Task: estimate the MACE-MPA-0 (machine-learned potential) result for the (111) face of L12 Mn$_3$Sb (4.3 Å thick).
Answer: surface energy 1.0 J/m²

Task: estimate the LDA result for the (010) face of monoclinic PdGa$_3$Sn in P2$_1$/m (3.9 Å thick).
Answer: theoretical band gap 0.0 eV

Task: estimate the PET-OMat-S (machine-learned potential) result for monoclinic In$_3$NAsSb in Cm.
Answer: volume 26 Å³ per atom

Q: What does PBEsol+SOC give for Li6CoO4 in P42/nmc?
A: The largest spin moment on one atom is 2.416 μB and the largest orbital moment on one atom, in size is 0.190 μB.

Task: estimate the PBEsol+DMFT result for a film with its surfaces parallel to the (100) planes of Y$_2$RhNiAl (thickness t ≈ 8 Å (ordered-cell indices), Ga substitution at the outermost Al sites).
Answer: largest lasting moment of a d shell in the paramagnet 0.057 μB, largest instantaneous moment of a d shell 1.181 μB and mass enhancement of the quasiparticles 1.077

Q: What does GGA-PBEsol give for the (100) face of orthorhombic La$_4$SSe$_5$ in Immm (4.3 Å thick)?
A: The electron affinity is 3.0 eV.

Q: What does GGA-PBEsol give for neutral hydrogen in an interstitial position in tetragonal La$_2$CuZn$_4$Ga$_3$ in P$\bar{4}$m2 (calculated in a cell of 30 atoms)?
A: The density of states within about 0.4 eV of the Fermi level is 0.396 states/eV per atom.

Q: What does r²SCAN give for the (100) face of tetragonal AuCu$_2$SiS$_4$ in I$\bar{4}$2m (5.4 Å thick)?
A: The work function is 6.2 eV.